Computed values

Q: What does HSE12s+SOC give for a film with its surfaces parallel to the (100) planes of Sn2ZnPdSr (about 9 Å thick (on the ordered crystal's own axes), with Ni for the outermost Pd)?
A: The calculated band gap is 0.00 eV.

Task: estimate the r2SCAN+SOC result for the Al4Pt2Co(0001) surface [R-3m] (20.3 Å film).
Answer: calculated band gap 0.00 eV